Simulation summary

Ti2Pt2SnSi (P-4m2) | TM | mixing enthalpy with respect to F4̄3m TiPtSn and F4̄3m TiPtSi: 23.59 meV per atom